DFT-PBE gives TiNi2Al3 intermetallic (P-3m1, no. 164) an atomic volume of 14.0 Å³/atom.